First-principles data

Calculations on TlCu2InCl6 (#148) (uniaxial strain ε = -1.5% along [11-20]) with PET-OMat-S (machine-learned potential) yield an energy relative to the unstrained cell of 0.192 meV/atom and a uniaxial stress, positive in tension of -0.225 GPa.